Calculations on ordered ZnGe0.5Si0.5N2 (P21) with r2SCAN meta-GGA yield a lattice thermal conductivity along the a axis at 300 K from the Boltzmann transport equation with r2SCAN of 43.90 W/m·K, a b-axis κl at T = 300 K obtained by solving the BTE with the r²SCAN functional of 53.07 W/m·K, a lattice contribution to the c-axis thermal conductivity at 300 K from Boltzmann transport theory at the r2SCAN level of 46.09 W/m·K, a phonon mean free path at 50% cumulative lattice thermal conductivity at 300 K (BTE, r2SCAN) of 524.3 nm, a directionally averaged lattice thermal conductivity κl at 300 K for a monoisotopic composition (Peierls–Boltzmann equation, r2SCAN) of 50.28 W/m·K and a τ_4ph⁻¹/τ_tot⁻¹ for heat-carrying modes (r2SCAN-BTE, T = 300 K) of 3.5 %.

With r2SCAN meta-GGA, we obtain for MgAl2SiN4 (I-42m) a lattice thermal conductivity along the a axis at 300 K from the Boltzmann transport equation with r2SCAN of 125.68 W/m·K, a b-axis κl at T = 300 K obtained by solving the BTE with the r²SCAN functional of 125.68 W/m·K, a lattice contribution to the c-axis thermal conductivity at 300 K from Boltzmann transport theory at the r2SCAN level of 118.84 W/m·K, a phonon mean free path at 50% cumulative lattice thermal conductivity at 300 K (BTE, r2SCAN) of 169.1 nm, a directionally averaged lattice thermal conductivity κl at 300 K for a monoisotopic composition (Peierls–Boltzmann equation, r2SCAN) of 131.51 W/m·K and a τ_4ph⁻¹/τ_tot⁻¹ for heat-carrying modes (r2SCAN-BTE, T = 300 K) of 1.8 %.

With r²SCAN+rVV10, we obtain for CrSiS3 (P-1) (remark: without scattering by spins) a lattice thermal conductivity along the a axis at 300 K from the Boltzmann transport equation with r2SCAN of 3.19 W/m·K, a b-axis κl at T = 300 K obtained by solving the BTE with the r²SCAN functional of 3.55 W/m·K, a lattice contribution to the c-axis thermal conductivity at 300 K from Boltzmann transport theory at the r2SCAN level of 1.57 W/m·K, a directionally averaged lattice thermal conductivity κl at 300 K for a monoisotopic composition (Peierls–Boltzmann equation, r2SCAN) of 2.88 W/m·K and a LTC in the direction of easiest heat flow at 300 K from the phonon Boltzmann equation at the r2SCAN level of 3.85 W/m·K.

With r2SCAN meta-GGA, we obtain for ZnAlAsS (R3m) a lattice thermal conductivity along the a axis at 300 K from the Boltzmann transport equation with r2SCAN of 17.56 W/m·K, a b-axis κl at T = 300 K obtained by solving the BTE with the r²SCAN functional of 17.56 W/m·K, a lattice contribution to the c-axis thermal conductivity at 300 K from Boltzmann transport theory at the r2SCAN level of 17.53 W/m·K, a phonon mean free path at 50% cumulative lattice thermal conductivity at 300 K (BTE, r2SCAN) of 181.3 nm, a directionally averaged lattice thermal conductivity κl at 300 K for a monoisotopic composition (Peierls–Boltzmann equation, r2SCAN) of 18.10 W/m·K and a τ_4ph⁻¹/τ_tot⁻¹ for heat-carrying modes (r2SCAN-BTE, T = 300 K) of 11.5 %.

With r2SCAN meta-GGA, we obtain for ZnGaPS (R3m) a lattice thermal conductivity along the a axis at 300 K from the Boltzmann transport equation with r2SCAN of 30.32 W/m·K, a b-axis κl at T = 300 K obtained by solving the BTE with the r²SCAN functional of 30.32 W/m·K, a lattice contribution to the c-axis thermal conductivity at 300 K from Boltzmann transport theory at the r2SCAN level of 33.05 W/m·K, a phonon mean free path at 50% cumulative lattice thermal conductivity at 300 K (BTE, r2SCAN) of 416.9 nm, a directionally averaged lattice thermal conductivity κl at 300 K for a monoisotopic composition (Peierls–Boltzmann equation, r2SCAN) of 32.65 W/m·K and a τ_4ph⁻¹/τ_tot⁻¹ for heat-carrying modes (r2SCAN-BTE, T = 300 K) of 9.8 %.

With r2SCAN meta-GGA, we obtain for BaGeTeO6 (P312) a lattice thermal conductivity along the a axis at 300 K from the Boltzmann transport equation with r2SCAN of 10.10 W/m·K, a b-axis κl at T = 300 K obtained by solving the BTE with the r²SCAN functional of 10.10 W/m·K, a lattice contribution to the c-axis thermal conductivity at 300 K from Boltzmann transport theory at the r2SCAN level of 4.61 W/m·K, a phonon mean free path at 50% cumulative lattice thermal conductivity at 300 K (BTE, r2SCAN) of 27.9 nm, a directionally averaged lattice thermal conductivity κl at 300 K for a monoisotopic composition (Peierls–Boltzmann equation, r2SCAN) of 8.42 W/m·K and a τ_4ph⁻¹/τ_tot⁻¹ for heat-carrying modes (r2SCAN-BTE, T = 300 K) of 5.5 %.

Calculations on TaPtAl (Cmcm) with r2SCAN meta-GGA (remark: without scattering by electrons; metallic, and in good metals electrons carry most of the heat; the lattice part leaves out scattering by electrons, so may be too high) yield a lattice thermal conductivity along the a axis at 300 K from the Boltzmann transport equation with r2SCAN of 15.32 W/m·K, a b-axis κl at T = 300 K obtained by solving the BTE with the r²SCAN functional of 7.62 W/m·K, a lattice contribution to the c-axis thermal conductivity at 300 K from Boltzmann transport theory at the r2SCAN level of 8.59 W/m·K, a directionally averaged lattice thermal conductivity κl at 300 K for a monoisotopic composition (Peierls–Boltzmann equation, r2SCAN) of 10.58 W/m·K and a LTC in the direction of easiest heat flow at 300 K from the phonon Boltzmann equation at the r2SCAN level of 15.32 W/m·K.

Calculations on Al2S3 (aluminum sulfide) (Pnma) with r2SCAN meta-GGA yield a lattice thermal conductivity along the a axis at 300 K from the Boltzmann transport equation with r2SCAN of 5.33 W/m·K, a b-axis κl at T = 300 K obtained by solving the BTE with the r²SCAN functional of 15.11 W/m·K, a lattice contribution to the c-axis thermal conductivity at 300 K from Boltzmann transport theory at the r2SCAN level of 5.66 W/m·K, a phonon mean free path at 50% cumulative lattice thermal conductivity at 300 K (BTE, r2SCAN) of 49.9 nm, a directionally averaged lattice thermal conductivity κl at 300 K for a monoisotopic composition (Peierls–Boltzmann equation, r2SCAN) of 8.74 W/m·K and a τ_4ph⁻¹/τ_tot⁻¹ for heat-carrying modes (r2SCAN-BTE, T = 300 K) of 4.4 %.